First-principles data

- indium aluminum tungsten oxide InAlW2O8 (space group P-3m1, no. 164): MACE-MPA-0 (machine-learned potential) bulk modulus B0 44 GPa
- C42H24N16O2 (space group P-1, no. 2): rVV10 bulk modulus B0 16 GPa